Calculated properties

When the gas-phase reaction Al(C2H5)F2 → AlF2 + C2H5 is calculated with a collision-limit estimate on CCSD(T)//PBE0-D3(BJ) with Lindemann falloff (remark: not checked against measurements), the log k upper limit (base 10, k in s⁻¹) at 300 °C and 100 Pa N2 is -10.9.
We ran r2SCAN on the H interstitial (H_i) in corundum (Al2O3) and found that its Bader charge on H for defect charge state q = +1 is 0.60 e and its Bader charge on H for defect charge state q = -1 is -0.80 e.
We ran r2SCAN ΔSCF on r2SCAN+rVV10 geometries on a C atom (bonded to 3 H and N; one of 6 alike) of intact adsorbed Al(NMe2)3 on α-cristobalite SiO2(101) slab with single (Q3) silanols at a coverage of 4.9 nm⁻² (areal coverage of 0.61 per square nanometer) (remark: not checked against measurements; at best metastable, as a reacted form is lower) and found that its shift in carbon 1s binding energy from that of C bonded to 3 H and N in vapor-phase tris(dimethylamino)aluminum (TDMAA) is -0.20 eV, its initial-state part of the C 1s shift (relative to C bonded to 3 H and N in gaseous Al(NMe2)3) is 0.46 eV and its final-state (screening) part of the C 1s shift (relative to C bonded to 3 H and N in gaseous Al(NMe2)3) is -0.66 eV.
When BCl3 on 1 ML CH3-capped Si(111) (one CH3 atop each top Si) (non-dissociative adsorption, θ = 0.87 nm⁻²) is calculated with ωB97M-V//r2SCAN+rVV10 (remark: not checked against measurements), the adsorption energy, negative when adsorption is favourable is -0.34 eV.